Calculated properties

CaGa2O4 [P212121] was studied in PBEsol, where its E$_{f}$ equals -2.23 eV atom⁻¹.

C40 NbSi2 [P6222] was studied in PBEsol, where its E$_{f}$ equals -0.66 eV atom⁻¹. As measured, NbSi2 (P6222) has a formation enthalpy of -32.1 kcal/mol (298 K).

Bi$_{2}$MnO$_{6}$Ti [R3] was studied in r²SCAN+U, where its E$_{f}$ equals -2.09 eV atom⁻¹.

Within HSE06, CdMg$_{14}$O$_{16}$Zn [P4/mmm] is found to have an E$_{f}$ of -2.57 eV atom⁻¹.

AsCdF$_{7}$Hg$_{2}$ [P31c] was studied in r²SCAN+rVV10, where its E$_{f}$ equals -1.86 eV atom⁻¹.

Within r²SCAN+D4, GeS [C2/m] is found to have an E$_{f}$ of -0.27 eV atom⁻¹. Experimentally, GeS (Pnma) has a formation enthalpy of -69 kJ/mol (298 K).

Within r2SCAN, Mn2AsF [I212121] is found to have an E$_{f}$ of -1.18 eV atom⁻¹.

NaLi7Mg4Cd4Bi8 [I-4m2] was studied in r²SCAN+rVV10, where its E$_{f}$ equals -0.41 eV atom⁻¹.

MoO$_{6}$WY [P312] was studied in r2SCAN, where its E$_{f}$ equals -2.62 eV atom⁻¹.

SSe$_{3}$W$_{2}$ [P6$_{3}$/mmc] was studied in r²SCAN+rVV10, where its E$_{f}$ equals -0.69 eV atom⁻¹.

Ni$_{2}$O$_{7}$Tl$_{2}$ [Imma] was studied in r²SCAN+U, where its E$_{f}$ equals -0.75 eV atom⁻¹.

InOs$_{4}$Sc$_{3}$ [Im$\bar{3}$m] was studied in r2SCAN, where its E$_{f}$ equals -0.18 eV atom⁻¹.

GeO$_{14}$W$_{6}$ [P3] was studied in r²SCAN+U, where its E$_{f}$ equals -1.89 eV atom⁻¹.

Chevrel-phase Mo$_{6}$S$_{8}$U was studied in HSE06, where its E$_{f}$ equals -1.03 eV atom⁻¹.

Within r²SCAN+U, Ba$_{3}$Fe$_{3}$NbO$_{14}$Si$_{2}$ [P321] is found to have an E$_{f}$ of -2.79 eV atom⁻¹.

S$_{2}$Sb [P$\bar{3}$m1] was studied in r²SCAN+rVV10, where its E$_{f}$ equals -0.15 eV atom⁻¹.

AlB$_{8}$Hf$_{3}$ [P6/mmm] was studied in r2SCAN, where its E$_{f}$ equals -0.78 eV atom⁻¹.

Within r2SCAN, BaC$_{4}$La [I4$_{1}$/amd] is found to have an E$_{f}$ of -0.15 eV atom⁻¹.

Within r²SCAN+U, Li$_{4}$O$_{5}$W [I4] is found to have an E$_{f}$ of -2.34 eV atom⁻¹.

Within r2SCAN, ClCu$_{2}$S [Pmn2$_{1}$] is found to have an E$_{f}$ of -0.46 eV atom⁻¹.

Ra2SiO4 [Pnma] was studied in r2SCAN, where its E$_{f}$ equals -3.16 eV atom⁻¹.

Ni$_{5}$Te$_{4}$ [I4/m] was studied in r2SCAN, where its E$_{f}$ equals -0.12 eV atom⁻¹.

Within r2SCAN, Ga [R-3m] is found to have an E$_{f}$ of 0.10 eV atom⁻¹.

NaAgI2 [P4/mmm] was studied in r²SCAN+rVV10, where its E$_{f}$ equals -0.84 eV atom⁻¹.

GeHgRb$_{2}$ [Cmcm] was studied in r2SCAN, where its E$_{f}$ equals -0.23 eV atom⁻¹.

Cu$_{3}$Se$_{2}$TaTe$_{2}$ [F$\bar{4}$3m] was studied in HSE06, where its E$_{f}$ equals -0.53 eV atom⁻¹.

Within r²SCAN+U, Mn$_{3}$O$_{5}$ [C2/c] is found to have an E$_{f}$ of -1.91 eV atom⁻¹.

CdSTeZn [P3m1] was studied in HSE06, where its E$_{f}$ equals -0.70 eV atom⁻¹.

CdO$_{2}$Sr [R$\bar{3}$m] was studied in r2SCAN, where its E$_{f}$ equals -2.10 eV atom⁻¹.

PmMg2Cu4Ge4 [I4/mmm] was studied in r2SCAN, where its E$_{f}$ equals -0.38 eV atom⁻¹.

Within r²SCAN+rVV10, In$_{4}$Rh$_{3}$Ru [R3] is found to have an E$_{f}$ of -0.25 eV atom⁻¹.

TiTaW2 [Fm-3m] was studied in r2SCAN, where its E$_{f}$ equals 0.01 eV atom⁻¹.